With r2SCAN+rVV10, we obtain for Pt3ThCa [Cmmm, No. 65] (no spin) a volume per atom of 21.3 Å³/atom.
Calculations on Gd3O4I [R-3m, No. 166] with a learned potential, on slabs that it relaxed and DFT didn't yield a Wulff-averaged surface energy from slabs optimized by a machine learning interatomic potential without DFT relaxation of 0.65 J/m2, an area fraction of the dominant facet family in the Wulff shape (MLIP-relaxed slabs, no DFT relaxation) of 58 %, a Wulff shape flatness (MLIP-relaxed slabs, no DFT relaxation) of 1.6, an equilibrium morphology elongation (slabs optimised with an ML potential, not with DFT) of 1 and a Wulff shape sphericity (MLIP-relaxed slabs, no DFT relaxation) of 0.82.
Calculations on GaSb doped to 10^19.95 cm⁻³ with zinc, grown at 500 °C in 10^−1 bar of hydrogen with the anion chemical potential a fraction 0.7 of the way from the anion-poor to the anion-rich limit, and subsequently annealed at 400 °C with VASP (PBEsol with hybrid band edges) (remark: in holes, at the solubility limit) yield a doping limit in cm⁻³ (log10) of 20.20.
With r2SCAN, with faces that a learned potential relaxed and DFT didn't, we obtain for Sn2Rh [Cmce, No. 64] an E_form of a 5 nm particle from MLFF-relaxed slabs not re-relaxed in DFT of -0.203 eV per atom.
Calculations on RhK3Br6 [P21/c, No. 14] with DFT-HSE06 yield a calculated energy gap of 3.14 eV.
With our DFT code (r2SCAN), we obtain for SnSe:Na (N_Na = 10^18.25 cm⁻³, T_growth = 310 °C, anion share = 1) (remark: an upper limit) a decimal logarithm of the compensation charge density in cm⁻³ of 12.
Calculations on Mo5V2S13 [R3, No. 146] with DFT (LDA) yield a volume per atom of 16.4 Å³/atom.
Calculations on bismuth trichloride (BiCl3) [Fddd, No. 70] with DFT-HSE06 yield a calculated energy gap of 4.34 eV.
Calculations on AlLi3Se3 [Pm, No. 6] with DFT-r2SCAN yield a D_calc of 3.25 g/cm^3, a decomposition energy (negative if stable) of 39 meV per atom and a cohesive energy (E_coh) of 3.57 eV per atom.
Calculations on SnF3 [R-3] with r2SCAN+rVV10 yield a volume per atom of 15.8 Å³/atom.
With DFT-r2SCAN, we obtain for zinc chromate (ZnCrO4) [Cmcm, No. 63] an E_f of -1.77 eV per atom.
With DFT-r2SCAN, we obtain for ZrCu2GeS4 [C2/m, No. 12] a calculated energy gap of 0.47 eV.
Calculations on TiLiON [P-3m1, No. 164] with r2SCAN+rVV10 yield a calculated direct band gap of 3.24 eV.
Calculations on beta-strontium bromide [Fm-3m, No. 225] with DFT-r2SCAN yield a magnetization M of 0.00 μB per atom.
With DFT-r2SCAN, we obtain for Y3CNF2 [R3m] a magnetization M of 0.00 μB per atom.
With r2SCAN+rVV10, we obtain for AlAgBa2Si2 [P-4m2, No. 115] a D_calc of 5.00 g/cm^3, a cohesive energy (E_coh) of 3.89 eV per atom and an electronic DOS g(E_F) of 0.132 per eV per atom.
With DFT-r2SCAN, we obtain for CuZrGe2 [P4/nmm, No. 129] a D_calc of 7.55 g/cm^3, a cohesive energy (E_coh) of 4.84 eV per atom and an electronic DOS g(E_F) of 0.402 per eV per atom.
With DFT-PBE, we obtain for ThAu2Bi [Fm-3m] a D_calc of 14.08 g/cm^3, a decomposition energy (negative if stable) of 35 meV per atom, a cohesive energy (E_coh) of 4.27 eV per atom and an electronic DOS g(E_F) of 0.76 per eV per atom.
With r2SCAN+rVV10, we obtain for HgInGaS4 [I-4] a volume per atom of 24.2 Å³/atom.
With DFT-r2SCAN, we obtain for Hg2Ti2O [P-3m1, No. 164] a D_calc of 10.78 g/cm^3, a decomposition energy (negative if stable) of 98 meV per atom, a cohesive energy (E_coh) of 3.72 eV per atom and an electronic DOS g(E_F) of 0.29 per eV per atom.
With DFT-r2SCAN, we obtain for the (110) surface of Li2NiO3 [C2/m] (no spin) (remark: may be polar) a surface energy per unit area of 1.83 J/m2.
Calculations on NbTe3 [P21/m] with rev-vdW-DF2 yield an E_f of -0.31 eV per atom.
Calculations on BaGeSi3O9 [P63] with DFT-r2SCAN yield a volume per atom of 13.5 Å³/atom.
With DFT-r2SCAN, we obtain for Li3AgCl4 [Cm] a r2SCAN-calculated ε_inf of 2.43.
Calculations on La on Ca's site in rock-salt CaSe [Fm-3m] with a hydrogen-like model (on r2SCAN+rVV10's band mass) (remark: a hydrogen-like estimate) yield a HSE06 ionization energy of the deepest defect level, measured from the nearer band edge of 0.05 eV and a dopant donor level below the CBM (HSE06) of 0.05 eV.
With r2SCAN+rVV10, we obtain for IrLa2Ge2 [C2/m, No. 12] a site magnetic moment (max.) of 0.17 μB, a magnetisation μ_0M of 0.00 T, an absolute value of the spin polarization at E_F of 0.0 % and an energy change from FM to the most stable non-FM ordering of -4 meV per magnetic atom.
Calculations on Cu4BaS3 [P4/mmm, No. 123] with DFT-HSE06 yield a calculated direct band gap of 1.04 eV.
With r2SCAN+rVV10, we obtain for the (0001) surface of Tl3SbO3 [P-3] an ionization potential (semilocal DFT) of 4.03 eV and an electron affinity (semilocal DFT) of 2.89 eV.
With DFT-r2SCAN, we obtain for InYSe2 [R-3m, No. 166] an E_f of -1.51 eV per atom.
With r2SCAN+rVV10, we obtain for Be4LaCsN4 [P4/mbm, No. 127] a magnetization M of 0.00 μB per atom.
With DFT-r2SCAN, we obtain for PtOsSi [Pnma, No. 62] a volume per atom of 15.1 Å³/atom.
With DFT-r2SCAN, we obtain for Ni2AsTe2 [P63mc, No. 186] a magnetization M of 0.00 μB per atom.